{"compound": "orthorhombic Cd₃AsSb", "space_group": "Cmme", "method": "PET-MAD-S 1.6 (machine-learned potential)", "lowest optical phonon at the zone centre (negative if imaginary) [cm⁻¹]": -46.93}